DFT results

compound; symmetry; case; theory; ΔE_f [eV atom⁻¹]; observed
Mg7Sc16VO32; P-43m; -; r²SCAN0; -3.62; -
cubic YZrRh2; Fm-3m; -; DFT (r2SCAN); -0.80; -
tetragonal ErCuAs2; P4/nmm; -; DFT (r2SCAN); -0.92; -
orthorhombic Rh5Ga6; Immm; -; DFT (r2SCAN); -0.68; -
rhombohedral ZnMnF6; R-3; -; hybrid DFT (HSE06); -2.47; -
orthorhombic potassium pentafluorotellurate (KTeF5); Pbcm; -; DFT (r2SCAN); -2.60; -
trigonal KCdZn2(BO3)2F; P-31c; -; DFT (r2SCAN); -2.20; -
tetragonal CdIn16Ge7Te32; I-4; -; HSEsol; -0.24; -
MgMoO4; P-1; no spin; DFT (r2SCAN); -2.50; MgMoO4 (C2/m): formation enthalpy = -341.2 kcal/mol, or -2.466 eV/atom (298 K, EMF)
orthorhombic Re2Rh; Cmcm; -; r²SCAN+rVV10; -0.13; -
rhombohedral Li2Mn2O3; R-3m; -; r²SCAN+U; -1.99; -
Y4MgCdGe4; P4/mbm; -; DFT (r2SCAN); -0.85; -